First-principles data

ordered Ge1.5Si1.5N4 (No. 174) was studied in DFT-PBE, where its computed widest gap in the density of states around E_F equals 3.225 eV and its computed energy gap between occupied and unoccupied states equals 3.225 eV.